First-principles data

[HSE06 hybrid DFT] monoclinic HfO2, Ba-Ti pair (Ba_{Hf}–Ti_{Hf}), charge -3, spin 1/2, about C1 symmetry, nucleus: O with 3 Hf at 2.00 to 2.18 Å, 2.96 Å from the atom with the most spin: isotropic hyperfine parameter a for ¹⁷O = -4.89 MHz, ¹⁷O dipolar hyperfine coupling T (A∥ = a_iso + 2T) = -1.21 MHz, ¹⁷O nuclear quadrupole coupling e²Qq/h = 3.11 MHz, EFG asymmetry (Vxx − Vyy)/Vzz = 0.11, local spin population from Voronoi analysis = 0.007 electrons, integrated s spin density inside the atomic PAW sphere = 0.001 electrons